pristine cobalt (0001) substrate, surface Co atom (bonded to 9 Co, and to Cl of the adsorbate; 0.1 Å above the adsorbate-free surface's top heavy atom; one of 8 alike) beside the adsorbed product of the step TaCl5 → TaCl4* + Cl*, 1.19 nm⁻² coverage / r2SCAN ΔSCF on r2SCAN+rVV10 geometries (remark: its lab check passed, but had no case like this; its calibration, in a metal, may not carry over; the product may have lower forms; about the mean of a spin-split line) / Co 2p3/2 binding energy (referenced to the Fermi level, calibrated to one measured line) 778.25 eV